Simulation summary

With r²SCAN, we obtain for TaMo3 (space group No. 71) a ΔEf of -0.13 eV/atom. Calculations on Er2OS2 (space group No. 14) with r²SCAN yield an electric field gradient Vzz at O of -1.09 ×10²¹ V/m², an O-site field-gradient asymmetry parameter of 0.40, a magnitude of CQ(O) of 0.674 MHz and a highest NQR transition frequency for O of 0.196 MHz. With r²SCAN, we obtain for Hf2PdAg3 (space group No. 99) a ħω_p of 3.13 eV, an rms electron group velocity at EF of 5.21 ×10⁵ m/s, a bulk resistivity × electron mean free path of 26.9 ×10⁻¹⁶ Ω m², a lowest plasma frequency ωp of 1.76 eV, an ωp,max of 3.63 eV and a product of bulk resistivity and mean free path (ρ0λ) along the optimal axis of 20.1 ×10⁻¹⁶ Ω m². Calculations on Ba2Zn2Sb2O (space group P63/mmc) with r²SCAN+rVV10 yield a mean net atomic charge of Ba from Bader analysis of 1.37 e, a mean net atomic charge of Zn from Bader analysis of 0.46 e, a mean net atomic charge of Sb from Bader analysis of -1.15 e and a mean net atomic charge of O from Bader analysis of -1.36 e. With r²SCAN+rVV10, we obtain for C4N4S3 (space group No. 60) an electron effective mass along c of 5.4 m0, a conduction-band effective mass along b of 7.7 m0 and an electron effective mass along [100] of 22 m0. With r²SCAN, we obtain for Na4Pb (space group No. 87) a σ_abs/V for a small spherical nanoparticle in water at λ = 400–700 nm of 23 μm²/μm³ and a σ_abs/V for a small spherical nanoparticle in water at λ = 700–1350 nm of 5.3 μm²/μm³. With r²SCAN, we obtain for Y5Rh4Ga (space group No. 123) a density of states at the Fermi level of 0.44 per eV per atom. With r²SCAN, we obtain for Ce2Cr2Si2C (space group No. 12) a NN Cr–C separation of 1.92 angstrom, a NN Cr–Si separation of 2.50 angstrom and a NN Ce–C separation of 2.69 angstrom. With r²SCAN, we obtain for EuPtIn4 (space group No. 63) a shear modulus G of 31.2 GPa, an E of 81.0 GPa, a Poisson's coefficient ν of 0.30, a D_calc of 9.33 g/cc, a bulk modulus B of 66.3 GPa and a universal elastic anisotropy index of 0.75. With r²SCAN, we obtain for La4InGe3 (space group Pmm2) an In 5p PDOS per atom integrated over occupied states of 2.0, a DOS-weighted average of E − EF over occupied In 5p states of -1.73 eV, a Ge 4s PDOS per atom integrated over occupied states of 1.4, a DOS-weighted average of E − EF over occupied Ge 4s states of -8.31 eV, a Ge 4p PDOS per atom integrated over occupied states of 2.8 and a DOS-weighted average of E − EF over occupied Ge 4p states of -2.25 eV. With r²SCAN, we obtain for MgAg2Sn (space group No. 123) a free-carrier plasma energy without interband screening of 6.85 eV, a minimum unscreened plasma energy over polarizations of 4.60 eV, a lowest-energy plasmon of 10.41 eV, a Q_LSP (−ε′/ε″) at 633 nm of 0.05, a solar absorptance of an opaque sample of 28 % and a visible light transmittance of a 10 nm film of 13 %. Calculations on La3TiSb5 (space group No. 193) with r²SCAN+rVV10 yield a bulk modulus B0 of 65 GPa.